Simulation summary

formula; space group; system; theory; DOS within ~0.4 eV of EF [states/eV per atom]
HfRh6SiP3; P-6; neutral P vacancy, 33-atom cell; DFT (PBEsol); 0.496
theta-Al2Cu; I4/mcm; point defect Li_Al, 3.12% Li doping; SCAN+rVV10; 0.322
tetragonal SrLa2Bi9; P4/mmm; -; optB86b-vdW; 0.545
monoclinic BaIrO3; C2/c; -; DFT (PBEsol); 0.595